{"formula": "amorphous InGaZnO4 with 6.9 OH per nm²", "case": "band of the Sn-O stretch of OH bonded to Sn (one mode per cell) at the reacting site after the step O-SnMe3* + H2O → O-SnMe2(OH)* + CH4 (earlier: SnMe4 binds at O-H and loses Me as CH4), 1.2 nm² cell", "xc": "PBEsol", "remark": "one small patch, and a learned potential made the glass; another conformer than in r2SCAN+rVV10; the product may have lower forms", "average length of the bonds undergoing the stretching vibration [Å]": 1.983}
{"formula": "O vacancy filled by one H in amorphous In-W-Zn oxide, In:W:Zn atomic ratio 3:1:2", "case": "site-averaged value", "xc": "HSE06 (relaxed in HSE06)", "remark": "a learned potential made the glass; not checked against measurements", "ΔE_r per H, empty vacancy (charge 0) + H2(g) → filled vacancy (charge +1), Fermi level at the conduction-band minimum, negative = exothermic [eV]": 0.28, "ΔE_r per H, empty vacancy (charge +2) + H2(g) → filled vacancy (charge +1), Fermi level at the conduction-band minimum, negative = exothermic [eV]": -0.82}
{"formula": "CCCC(CF2)O* → CCCC(CF)O* + F* on η2-CuAl(001) (Al/Cu-terminated, axis convention b < c < a)", "xc": "harmonic transition-state theory on r2SCAN+rVV10//rev-vdW-DF2", "remark": "the same calculation in rev-vdW-DF2 missed its lab check on barriers; the surface itself rearranges; the saddle has no imaginary mode on a rigid slab; the saddle is mainly another motion than the bond's breaking", "log10 of the reverse rate coefficient in s⁻¹ per surface site at 300 °C, for unit coverages of the reacting species": -2.7}
{"formula": "initially bare β-Si3N4(10-10), after adsorbing 4.5 H per nm²", "case": "reaction 1/2 H2(g) → H(surface), 1.32 nm² cell", "xc": "RPBE//r2SCAN+rVV10", "remark": "not checked against measurements; a rebuilt layer, which a real surface needn't reach", "mean energy change of the reaction on going from zero to this coverage [eV]": -1.50, "coverage-averaged reaction energy, 3.0 nm⁻² → this coverage [eV]": -1.55}
{"formula": "Ga7AlAs8", "sg": "F-43m", "case": "B on As's site, an ordered alloy, on the 16e site with 4 Ga neighbours at a mean 2.46 Å", "xc": "r²SCAN", "net atomic charge of B from Bader analysis, defect charge state 0 [e]": -0.67, "net atomic charge of B from Bader analysis, defect charge state -2 [e]": -0.71}
{"formula": "polar Pca2₁ HfO2 with cation-site fractions of 6.25% Y and 6.25% P", "case": "stress-free, one Hf28Y2P2O64 SQS, monodomain, 1 = long axis, 3 = polarization direction with fluorite as the nonpolar reference", "xc": "r2SCAN+rVV10", "remark": "not checked against measurements", "piezoelectric charge constant d33 [pm/V]": -3.9, "piezoelectric charge constant d31 [pm/V]": -0.2, "piezoelectric charge constant d32 [pm/V]": -5.5, "piezoelectric charge constant d15 [pm/V]": 0.0, "piezoelectric charge constant d24 [pm/V]": 1.8, "effective d33,f of a film clamped by its substrate, along c [pm/V]": -5.64}
{"formula": "amorphous In-Zn oxide (In:Zn = 1:1)", "case": "90 O atoms, defect-free, quenched sample 6", "xc": "r²SCAN", "remark": "not checked against measurements; a learned potential made the glass", "mean initial-state 1s binding energy of the 7 O atoms bound to 2 In and 1 Zn minus that of all O atoms [eV]": -0.10, "mean initial-state 1s binding energy of the 32 O atoms bound to 2 In and 2 Zn minus that of all O atoms [eV]": 0.02, "average initial-state O 1s binding energy shift of the 5 atoms coordinated by 3 In, relative to the average over all O atoms [eV]": -0.34, "mean initial-state 1s binding energy of the 16 O atoms bound to 3 In and 1 Zn minus that of all O atoms [eV]": 0.10, "mean initial-state 1s binding energy of the 3 O atoms bound to 3 In and 2 Zn minus that of all O atoms [eV]": -0.10, "average initial-state O 1s binding energy shift of the 7 atoms coordinated by 4 In, relative to the average over all O atoms [eV]": 0.05}
{"formula": "gaseous ReBr5", "case": "name: rhenium pentabromide", "xc": "G0W0@ωB97X-D3(BJ)//ωB97X-D3(BJ)", "remark": "not checked against measurements", "ionisation energy of occupied level 7, counted from the highest, degenerate levels grouped [eV]": 11.3, "ionisation energy of occupied level 8, counted from the highest, degenerate levels grouped [eV]": 12.3, "ionisation energy of occupied level 9, counted from the highest, degenerate levels grouped [eV]": 12.8, "ionisation energy of occupied level 10, counted from the highest, degenerate levels grouped [eV]": 13.2, "ionisation energy of occupied level 11, counted from the highest, degenerate levels grouped [eV]": 13.6, "ionisation energy of occupied level 12, counted from the highest, degenerate levels grouped [eV]": 13.7}